Tl₂Zn₄NbTa (space group No. 123), 1:1 superlattice
functional: MGGAC
refractive index at 193 nm: 1.313
absorption index k at 193 nm: 3.221